| crystal | system | functional | remark | E_act, referenced to the start of the path [eV] | Ea,rev (from adsorbed products) [eV] |
|---|---|---|---|---|---|
| amorphous SiO2 with 4.1 × 10¹⁴ OH groups/cm² | reaction O-H* + O-Pd(acac)* → (O)2Pd* + Hacac (later ligand exchange; following O-H* + Pd(acac)2 → O-Pd(acac)* + Hacac; the grafted Pd is bonded to one O and one OH of the surface), 1.45 nm² surface cell | HSE06-D3(BJ)//r2SCAN+rVV10 | r2SCAN+rVV10 missed its lab check on barriers; may be largely strain; one patch of a glass that a learned potential made | 1.05 | 0.16 |